Computed values

Task: estimate the r2SCAN+rVV10 result for a 6-layer stack of WSe2 in AbA BcB CaC AbA CaC BcB stacking (sites lettered from the bottom, anions in capitals).
Answer: spacing between the facing atomic planes of layers 1 and 2 (from the bottom) 3.276 Å, spacing between the facing atomic planes of layers 2 and 3 (from the bottom) 3.267 Å, spacing between the facing atomic planes of layers 3 and 4 (from the bottom) 3.266 Å, spacing between the facing atomic planes of layers 4 and 5 (from the bottom) 3.266 Å and spacing between the facing atomic planes of layers 5 and 6 (from the bottom) 3.275 Å